First-principles data

formula, symmetry, system, theory, remark, shortest Y–Y distance [Å], smallest separation between any yttrium atom and its nearest silicon neighbour [Å], shortest Si–Si distance [Å]
YSi (yttrium monosilicide), Cmcm, "random distribution of Si on the Y sublattice, 12% of Y sites, equivalent to 6.2 per 100 total lattice sites", PBEsol, many defects may have changed form on relaxing, 3.39, 2.77, 2.25